HSE gives the point defect Ru(Mg) in tetragonal MgF2 (remark: this charge state isn't settled) a d_min(Ru–F), q = -1 of 2.22 Å and a magnitude of the Ru displacement from its lattice site for defect charge -1 of 0.00 Å.